Computed values

1L lead iodide in contact with platinum ditelluride was studied in r²SCAN+rVV10, where its work of separation without relaxation equals 0.190 J/m2, its interfacial spacing equals 3.70 angstrom, its contact work function equals 4.38 eV and its vacuum-level shift ΔE_vac upon sheet adsorption equals -0.0835 eV.
Within r²SCAN+rVV10, hexagonal cadmium selenide (10-10) covered by cubic barium telluride (100) is found to have a work of separation per unit area of 0.443 J/m2, a shortest nearest-neighbour distance across the interface of 2.84 angstrom and an interface dipole potential of -1.14 eV.
Within r2SCAN, In dissolved in Cu is found to have a d(SFE)/dc of -5.14 mJ/m² per at.%, a SFE of the pure metal of 51.1 mJ/m² and an excess volume per solute atom of 9.81 Å^3.
1L zirconium triselenide in contact with molybdenum(110) was studied in r²SCAN+rVV10 (remark: the sheet didn't stay whole), where its work of separation without relaxation equals 2.38 J/m2, its interfacial spacing equals 2.31 angstrom, its contact work function equals 4.73 eV and its vacuum-level shift ΔE_vac upon sheet adsorption equals 0.192 eV.
Within r²SCAN+rVV10, Fddd Sc2S3(001) on P-3m1 CaMg2N2(0001) is found to have a work of separation per unit area of 1.22 J/m2, a shortest nearest-neighbour distance across the interface of 2.05 angstrom and an interface dipole potential of 1.80 eV.
Within a dielectric-dependent hybrid+SOC, lanthanum scandate/potassium niobate, coherently strained to (001)-oriented KNbO3 (remark: this method failed a lab check: barrier for electrons) is found to have an electron barrier from LaScO3 into KNbO3 of -3.20 eV.
a tetragonal InGaP2(100) [zincblende (110)]/orthorhombic osmium diphosphide (101) junction was studied in r²SCAN+rVV10 with HSE06 band edges, where its hole barrier from InGaP2 into OsP2 equals -0.543 eV and its electron barrier from OsP2 into InGaP2 equals -0.140 eV.
Within r²SCAN+rVV10, hexagonal molybdenum diselenide (0001) covered by chalcopyrite CuBS2(110), fit 2 is found to have a work of separation per unit area of 0.285 J/m2, a shortest nearest-neighbour distance across the interface of 3.33 angstrom and an interface dipole potential of -0.0849 eV.
the amorphous silica–gallium interface was studied in r2SCAN (remark: a learned potential made the glass), where its effective work function (EWF) equals 4.19 eV, its work function of the separated electrode equals 4.29 eV and its ideal work of separation with unrelaxed surfaces equals 0.169 J/m2.
Within r²SCAN+rVV10, Fm-3m Cu(100) on Fm-3m Co(100), fit 2 is found to have a work of separation per unit area of 4.41 J/m2, a shortest nearest-neighbour distance across the interface of 2.53 angstrom and an interfacial contact potential of 0.157 eV.
the calcium hydroxide/mercuric iodide vdW heterojunction was studied in r²SCAN+rVV10 with HSE06 band edges (remark: this method failed a lab check: barrier for holes), where its hole barrier from HgI2 into Ca(OH)2 equals -0.341 eV.
Within r2SCAN, the amorphous zirconia–Ru3Y interface (remark: a learned potential made the glass; this method failed a lab check: effective work function on HfO₂) is found to have an effective work function (EWF) of 3.79 eV.
Within r²SCAN+rVV10, orthorhombic disilicon dinitride oxide (110) covered by hafnium oxide (010) [Pbca] is found to have a work of separation per unit area of 3.03 J/m2, a shortest nearest-neighbour distance across the interface of 1.65 angstrom and an interface dipole potential of -0.349 eV.
tetragonal MnIr(110) deposited on hexagonal cadmium sulfide (10-10) was studied in r²SCAN+rVV10 with HSE06 band edges (remark: this method failed a lab check: a barrier's change between two metals on one substrate), where its electron barrier height equals 0.329 eV and its hole barrier height equals 1.86 eV.
InOCl on CdI2 was studied in r²SCAN+rVV10, where its interlayer adhesion energy equals 8.31 meV Å⁻², its interlayer spacing equals 3.56 angstrom and its interface dipole energy equals -0.0115 eV.
nickel(001)/β-gallia-structured gallium oxide (100) was studied in r²SCAN+rVV10 (remark: this method failed a lab check: a work of adhesion's change between two substrates), where its interface separation energy equals 1.15 J/m2, its effective work of adhesion min(W_sep, 2γ_metal) equals 1.15 J/m2 and its angle of contact equals 127 deg.
CrAu4 in I4/m was studied in r2SCAN, where its shear modulus μ equals 38 GPa and its elastic modulus equals 104 GPa.
Within HSE06+SOC, ZnCdSe (Zn fraction 0.4375)/CdSSe (Se fraction 0.875), coherently strained to (001)-oriented Zn0.5Cd0.5Se is found to have an electron barrier from Zn0.4375Cd0.5625Se into CdS0.125Se0.875 of -0.281 eV, a hole barrier from Zn0.4375Cd0.5625Se into CdS0.125Se0.875 of -0.0226 eV, a computed Eg(Zn0.4375Cd0.5625Se) of 1.68 eV and a computed Eg(CdS0.125Se0.875) of 1.38 eV.
Fm-3m BaSe(100) on Pc Ag2ZnSiS4(010) was studied in r²SCAN+rVV10 with HSE06 band edges, where its hole barrier from BaSe into Ag2ZnSiS4 equals 0.616 eV and its electron barrier from Ag2ZnSiS4 into BaSe equals 0.303 eV.
Within r²SCAN+rVV10 with HSE06 band edges, an orthorhombic KAs(001)/trigonal magnesium bromide (0001) junction is found to have a hole barrier from KAs into MgBr2 of 5.45 eV and an electron barrier from MgBr2 into KAs of 1.34 eV.
Within r²SCAN+rVV10 with HSE06 band edges, 1L molybdenum diselenide in contact with vanadium(110) (remark: this method failed a lab check: a barrier's change between two contacts, against spectra) is found to have an electron barrier height of 0.847 eV and a hole barrier height of 0.958 eV.
tin(100)/strontium hafnate (001) was studied in r²SCAN+rVV10 (remark: this method failed a lab check: a work of adhesion's change between two substrates), where its interface separation energy equals 0.860 J/m2, its effective work of adhesion min(W_sep, 2γ_metal) equals 0.862 J/m2 and its angle of contact equals 63.2 deg.
Fm-3m TiN(100) on I-42d ZnSnAs2(100) was studied in r²SCAN+rVV10 (remark: this method failed a lab check: work of separation), where its work of separation per unit area equals 1.21 J/m2.
Within r²SCAN+rVV10, cubic magnesium aluminate (110) covered by monoclinic Pt3Si(10-1) (remark: this method failed a lab check: work of separation) is found to have a work of separation per unit area of 1.58 J/m2.
Within r²SCAN+rVV10 with HSE06 band edges, rhombohedral diyttrium carbide (10-14) deposited on tetragonal bismuth oxyiodide (001) (remark: this method failed a lab check: a barrier's change between two metals on one substrate) is found to have an electron barrier height of -0.289 eV and a hole barrier height of 2.30 eV.
Within r2SCAN, Na3Pd in Fm-3m is found to have a B0 of 22 GPa.
Within r²SCAN+rVV10, cubic cesium lead bromide (100) covered by B2 PrHg(100) (remark: this method failed a lab check: work of separation) is found to have a work of separation per unit area of 1.80 J/m2.
CrVO4-type indium vanadate (112) covered by cubic calcium(111), fit 3 was studied in r²SCAN+rVV10, where its shortest nearest-neighbour distance across the interface equals 2.16 angstrom and its interface dipole potential equals -1.88 eV.
a rhombohedral Ba2NF(10-14)/rhombohedral RbSmSe2(10-14) junction was studied in r²SCAN+rVV10 with HSE06 band edges (remark: 4f levels left out), where its hole barrier from Ba2NF into RbSmSe2 equals 0.512 eV and its electron barrier from RbSmSe2 into Ba2NF equals -0.161 eV.
Within HSE06 with r²SCAN's spin-orbit shift, Sb2Te2Se on GaSe is found to have a computed Eg(GaSe) of 2.98 eV and a computed Eg(Sb2Te2Se) of 0.762 eV.
Within r²SCAN+rVV10, 1L α-In2Se3 (octahedral indium down) in contact with zirconium(0001) (remark: the sheet didn't stay whole) is found to have a work of separation without relaxation of 6.03 J/m2, an interfacial spacing of 1.92 angstrom, a contact work function of 4.36 eV and a vacuum-level shift ΔE_vac upon sheet adsorption of 0.471 eV.
Hf8CN4 in R-3m was studied in r2SCAN, where its ΔHf equals -1.36 eV atom⁻¹.